- Tb5SnTe4 (I4/m, no. 87): r2SCAN+rVV10 elongation of the equilibrium crystal shape 1, equilibrium morphology flatness 1, Wulff-shape surface energy Σγ_hkl A$_{hkl}$/ΣA_hkl 0.67 J m-2, E$_f$ of a 5 nm nanoparticle -1.329 eV/atom, sphericity (Wulff construction) 0.83, {001} Wulff area fraction 34.3 %
- CSbZr$_3$ (Cmcm): DFT (r2SCAN) elongation of the equilibrium crystal shape 1.18, equilibrium morphology flatness 1.176, surface area fraction of the dominant form on the equilibrium crystal shape 38 %, Wulff-shape surface energy Σγ_hkl A$_{hkl}$/ΣA_hkl 1.62 J m-2, E$_f$ of a 5 nm nanoparticle -0.653 eV/atom, sphericity (Wulff construction) 0.92
- As$_2$CdPd$_7$ (I4/mmm): DFT (r2SCAN) elongation of the equilibrium crystal shape 1, equilibrium morphology flatness 1.13, surface area fraction of the dominant form on the equilibrium crystal shape 31 %, Wulff-shape surface energy Σγ_hkl A$_{hkl}$/ΣA_hkl 1.124 J m-2, E$_f$ of a 5 nm nanoparticle -0.245 eV/atom, sphericity (Wulff construction) 0.95
- Bi$_2$InO$_6$ (P321): DFT (r2SCAN) elongation of the equilibrium crystal shape 1, equilibrium morphology flatness 1.26, surface area fraction of the dominant form on the equilibrium crystal shape 47 %, Wulff-shape surface energy Σγ_hkl A$_{hkl}$/ΣA_hkl 0.801 J m-2, E$_f$ of a 5 nm nanoparticle -1.096 eV/atom, sphericity (Wulff construction) 0.94
- MoSi2-type Ti$_2$Zn: r2SCAN+rVV10 elongation of the equilibrium crystal shape 1, equilibrium morphology flatness 1.07, surface area fraction of the dominant form on the equilibrium crystal shape 29 %, Wulff-shape surface energy Σγ_hkl A$_{hkl}$/ΣA_hkl 2.269 J m-2, E$_f$ of a 5 nm nanoparticle 0.099 eV/atom, sphericity (Wulff construction) 0.97
- Ba4ThO6 (R-3c): DFT (r2SCAN) elongation of the equilibrium crystal shape 1.307, equilibrium morphology flatness 1, surface area fraction of the dominant form on the equilibrium crystal shape 41 %, Wulff-shape surface energy Σγ_hkl A$_{hkl}$/ΣA_hkl 0.63 J m-2, E$_f$ of a 5 nm nanoparticle -2.986 eV/atom, sphericity (Wulff construction) 0.94
- L21 AlCu$_2$Ti: DFT (r2SCAN) elongation of the equilibrium crystal shape 1, equilibrium morphology flatness 1, surface area fraction of the dominant form on the equilibrium crystal shape 43 %, Wulff-shape surface energy Σγ_hkl A$_{hkl}$/ΣA_hkl 2.018 J m-2, E$_f$ of a 5 nm nanoparticle -0.130 eV/atom, sphericity (Wulff construction) 0.98
- CuS$_4$Ta$_2$ (P3m1): DFT (r2SCAN) elongation of the equilibrium crystal shape 1, surface area fraction of the dominant form on the equilibrium crystal shape 91 %
- spinel CdCo$_2$O$_4$: r2SCAN+rVV10 elongation of the equilibrium crystal shape 1, equilibrium morphology flatness 1, Wulff-shape surface energy Σγ_hkl A$_{hkl}$/ΣA_hkl 1.947 J m-2, E$_f$ of a 5 nm nanoparticle -1.206 eV/atom, sphericity (Wulff construction) 0.95
- F$_6$HfHg (R$\bar{3}$): DFT (r2SCAN) elongation of the equilibrium crystal shape 1.08, equilibrium morphology flatness 1, Wulff-shape surface energy Σγ_hkl A$_{hkl}$/ΣA_hkl 0.29 J m-2, E$_f$ of a 5 nm nanoparticle -3.066 eV/atom
- B$_2$C$_{18}$F$_{12}$O$_4$ (P2$_1$/c): DFT (r2SCAN) elongation of the equilibrium crystal shape 1.54, equilibrium morphology flatness 1.05, surface area fraction of the dominant form on the equilibrium crystal shape 46 %, E$_f$ of a 5 nm nanoparticle -1.083 eV/atom
- Ca$_3$SeTe$_2$ (P$\bar{3}$m1): r2SCAN+rVV10 elongation of the equilibrium crystal shape 1, equilibrium morphology flatness 1, surface area fraction of the dominant form on the equilibrium crystal shape 100 %, Wulff-shape surface energy Σγ_hkl A$_{hkl}$/ΣA_hkl 0.47 J m-2, E$_f$ of a 5 nm nanoparticle -1.914 eV/atom, sphericity (Wulff construction) 0.81
- Gd$_5$O$_{12}$Ru$_2$ (C2/m): DFT (r2SCAN) elongation of the equilibrium crystal shape 1.19, equilibrium morphology flatness 1.14, surface area fraction of the dominant form on the equilibrium crystal shape 51 %, Wulff-shape surface energy Σγ_hkl A$_{hkl}$/ΣA_hkl 1.18 J m-2, E$_f$ of a 5 nm nanoparticle -2.791 eV/atom, sphericity (Wulff construction) 0.87
- Nd$_2$RhSi$_3$ (P6/mmm): r2SCAN+rVV10 elongation of the equilibrium crystal shape 1, equilibrium morphology flatness 1.082, Wulff-shape surface energy Σγ_hkl A$_{hkl}$/ΣA_hkl 1.52 J m-2, E$_f$ of a 5 nm nanoparticle -0.734 eV/atom, sphericity (Wulff construction) 0.93
- Fe$_5$Ni$_6$Si (C2/m): DFT (r2SCAN) elongation of the equilibrium crystal shape 1, equilibrium morphology flatness 1.04, Wulff-shape surface energy Σγ_hkl A$_{hkl}$/ΣA_hkl 2.197 J m-2, E$_f$ of a 5 nm nanoparticle 0.030 eV/atom, sphericity (Wulff construction) 0.93
- TiAl2 (Cmmm): DFT (r2SCAN) elongation of the equilibrium crystal shape 1.06, equilibrium morphology flatness 1.06, Wulff-shape surface energy Σγ_hkl A$_{hkl}$/ΣA_hkl 1.678 J m-2, E$_f$ of a 5 nm nanoparticle -0.251 eV/atom, sphericity (Wulff construction) 0.91
- Ca5Sn2Bi (I4/mcm): r2SCAN+rVV10 elongation of the equilibrium crystal shape 1, equilibrium morphology flatness 1.131, Wulff-shape surface energy Σγ_hkl A$_{hkl}$/ΣA_hkl 0.80 J m-2, E$_f$ of a 5 nm nanoparticle -0.679 eV/atom, sphericity (Wulff construction) 0.97
- NbTaW (Fmm2): DFT (r2SCAN) elongation of the equilibrium crystal shape 1.01, equilibrium morphology flatness 1.06, Wulff-shape surface energy Σγ_hkl A$_{hkl}$/ΣA_hkl 2.759 J m-2, E$_f$ of a 5 nm nanoparticle 0.350 eV/atom, sphericity (Wulff construction) 0.94
- ordered Zr$_{0.5}$Ti$_{2.5}$N$_2$ (C2/m): DFT (r2SCAN) elongation of the equilibrium crystal shape 1.01, equilibrium morphology flatness 1.02, surface area fraction of the dominant form on the equilibrium crystal shape 65 %, Wulff-shape surface energy Σγ_hkl A$_{hkl}$/ΣA_hkl 1.704 J m-2, E$_f$ of a 5 nm nanoparticle -1.400 eV/atom, sphericity (Wulff construction) 0.81
- Sr3Hg2Tl (Cmmm): r2SCAN+rVV10 elongation of the equilibrium crystal shape 1.01, equilibrium morphology flatness 1.019, surface area fraction of the dominant form on the equilibrium crystal shape 24 %, Wulff-shape surface energy Σγ_hkl A$_{hkl}$/ΣA_hkl 0.72 J m-2, E$_f$ of a 5 nm nanoparticle -0.397 eV/atom, sphericity (Wulff construction) 0.95
- CO$_2$Sc$_3$ (Immm): r2SCAN+rVV10 elongation of the equilibrium crystal shape 1.02, equilibrium morphology flatness 1.082, Wulff-shape surface energy Σγ_hkl A$_{hkl}$/ΣA_hkl 1.60 J m-2, E$_f$ of a 5 nm nanoparticle -2.451 eV/atom, sphericity (Wulff construction) 0.84
- Co21B6Sb2 (Fm-3m): DFT (r2SCAN) elongation of the equilibrium crystal shape 1, equilibrium morphology flatness 1, Wulff-shape surface energy Σγ_hkl A$_{hkl}$/ΣA_hkl 2.02 J m-2, E$_f$ of a 5 nm nanoparticle 0.080 eV/atom, sphericity (Wulff construction) 0.93
- As$_2$HgO$_8$Zr (C2/m): r2SCAN+rVV10 elongation of the equilibrium crystal shape 1.08, equilibrium morphology flatness 1.71, surface area fraction of the dominant form on the equilibrium crystal shape 28 %, Wulff-shape surface energy Σγ_hkl A$_{hkl}$/ΣA_hkl 0.75 J m-2, E$_f$ of a 5 nm nanoparticle -1.734 eV/atom, sphericity (Wulff construction) 0.87
- Ir$_3$O$_8$Ru (Immm): DFT (r2SCAN) elongation of the equilibrium crystal shape 1.03, equilibrium morphology flatness 1.022, surface area fraction of the dominant form on the equilibrium crystal shape 49 %, Wulff-shape surface energy Σγ_hkl A$_{hkl}$/ΣA_hkl 1.80 J m-2, E$_f$ of a 5 nm nanoparticle -0.860 eV/atom, sphericity (Wulff construction) 0.91
- DyCr6Ge6 (Amm2): DFT (r2SCAN) elongation of the equilibrium crystal shape 1.11, equilibrium morphology flatness 1.041, surface area fraction of the dominant form on the equilibrium crystal shape 25 %, Wulff-shape surface energy Σγ_hkl A$_{hkl}$/ΣA_hkl 1.33 J m-2, E$_f$ of a 5 nm nanoparticle -0.030 eV/atom, sphericity (Wulff construction) 0.95
- Cu2SnS3 (Cc): r2SCAN+rVV10 elongation of the equilibrium crystal shape 1.05, equilibrium morphology flatness 1.044, surface area fraction of the dominant form on the equilibrium crystal shape 31 %, Wulff-shape surface energy Σγ_hkl A$_{hkl}$/ΣA_hkl 0.54 J m-2, E$_f$ of a 5 nm nanoparticle -0.339 eV/atom, sphericity (Wulff construction) 0.92
- BHf$_2$N (Cmcm): DFT (r2SCAN) elongation of the equilibrium crystal shape 1.01, equilibrium morphology flatness 1.18, surface area fraction of the dominant form on the equilibrium crystal shape 53 %, Wulff-shape surface energy Σγ_hkl A$_{hkl}$/ΣA_hkl 2.044 J m-2, E$_f$ of a 5 nm nanoparticle -1.128 eV/atom, sphericity (Wulff construction) 0.87
- Hf$_3$InN$_2$ (P6$_3$/mmc): DFT (r2SCAN) elongation of the equilibrium crystal shape 1.13, equilibrium morphology flatness 1, surface area fraction of the dominant form on the equilibrium crystal shape 51.3 %, Wulff-shape surface energy Σγ_hkl A$_{hkl}$/ΣA_hkl 1.72 J m-2, E$_f$ of a 5 nm nanoparticle -1.165 eV/atom, sphericity (Wulff construction) 0.94
- CdCu$_2$Sm$_2$ (P4/mbm): r2SCAN+rVV10 elongation of the equilibrium crystal shape 1, equilibrium morphology flatness 1.06, surface area fraction of the dominant form on the equilibrium crystal shape 36 %, Wulff-shape surface energy Σγ_hkl A$_{hkl}$/ΣA_hkl 1.29 J m-2, sphericity (Wulff construction) 0.96, {001} Wulff area fraction 4 %
- TiTa6W5 (Immm): DFT (r2SCAN) elongation of the equilibrium crystal shape 1.01, equilibrium morphology flatness 1.01, Wulff-shape surface energy Σγ_hkl A$_{hkl}$/ΣA_hkl 2.99 J m-2, E$_f$ of a 5 nm nanoparticle 0.324 eV/atom, sphericity (Wulff construction) 0.94
- fluorite-type CoSi$_2$: DFT (r2SCAN) elongation of the equilibrium crystal shape 1, equilibrium morphology flatness 1, surface area fraction of the dominant form on the equilibrium crystal shape 62 %, Wulff-shape surface energy Σγ_hkl A$_{hkl}$/ΣA_hkl 1.77 J m-2, E$_f$ of a 5 nm nanoparticle -0.219 eV/atom, sphericity (Wulff construction) 0.91
- Ag$_3$Ir (Cmmm): DFT (r2SCAN) elongation of the equilibrium crystal shape 1.228, equilibrium morphology flatness 1, surface area fraction of the dominant form on the equilibrium crystal shape 43 %, Wulff-shape surface energy Σγ_hkl A$_{hkl}$/ΣA_hkl 1.15 J m-2, E$_f$ of a 5 nm nanoparticle 0.321 eV/atom, sphericity (Wulff construction) 0.92